crystal & space group & theory & result \\
\hline
K$_{2}$B$_{2}$Se$_{7}$ & C2/c, monoclinic & r2SCAN+rVV10 & average K Bader charge 0.83 e; average B Bader charge 0.87 e; average Se Bader charge -0.48 e \\
AgMnHF$_{6}$ & P1, triclinic & r2SCAN+U & magnetization M 0.3 μB per atom \\